Simulation summary

[r2SCAN+rVV10 on rev-vdW-DF2 geometries] Ni(111) (clean surface), ordered monolayer of the phosphonic acid C8H19O3P (R-PO(OH)2 → RPO3H* + ½ H2, R = octyl), 4.81 molecules per nm², 1 per cell (remark: not checked against measurements; uncertain by about 0.2 μB): change in the ferromagnetic slab's spin moment on coating = 0.1 μB per molecule
[LDA] MoS2 (6 layers) in stacking configuration AbA→BcB→CaC→AbA→BcB→AbA, sites lettered from the bottom, anions in capitals (remark: not checked against measurements): lattice constant (fixed at the lone layer's) = 3.120 Å, electrostatic potential step (vacuum above minus below) = -249.5 mV, out-of-plane 2D polarization (positive upward) = -2.209 pC/m
[LAK on r2SCAN geometries] amorphous GaZnO_x (Ga/Zn = 5/1), H atom (of a hydroxyl; nearest O at 0.970 and 1.90 Å; its O has Ga at 1.92 Å (which has 5 O), Ga at 2.17 Å (5 O)) at interstitial H (charge -1; as a hydroxyl; nearest metals Ga at 2.3 Å, Ga at 2.3 Å, Zn at 3.0 Å, Ga at 3.0 Å and Ga at 3.1 Å) (remark: such values missed their lab check, which had only other elements; a learned potential made the glass; the structure isn't a minimum in HSE06; metals trap two of the electrons): quadrupole coupling C_Q of ²H = 0.275 MHz, field-gradient asymmetry η = 0.11
[r2SCAN ΔSCF on r2SCAN+rVV10 geometries] clean GaN(10-10) slab, N atom (bonded to 2 C and Ti; one of 2 alike) of intact adsorbed Ti(NMe2)4, coverage 1.01 per nm² (remark: its lab check passed, but had no case like this; partly dissociated, with a bond stretched by over 18%): core-level N 1s binding energy (from the vacuum level of the adsorbate-free surface, calibrated to one measured line) = 403.21 eV, core-level N 1s binding-energy shift (relative to the substrate's own line) = 1.43 eV, initial-state part of the N 1s shift (relative to the substrate's own line) = 0.69 eV, final-state (screening) part of the N 1s shift (relative to the substrate's own line) = 0.74 eV